Simulation summary

With r2SCAN, we obtain for CuMgRuZn (Pmmm) a volume-normalized absorption cross section of a small nanosphere in water (400–700 nm) of 15 μm²/μm³ and a volume-normalized absorption cross section of a small nanosphere in water (700–1350 nm) of 5.2 μm²/μm³. With r2SCAN, we obtain for LaN2Rh2Sr (P-4m2) a volume-normalized absorption cross section of a small nanosphere in water (400–700 nm) of 27 μm²/μm³ and a volume-normalized absorption cross section of a small nanosphere in water (700–1350 nm) of 7.5 μm²/μm³.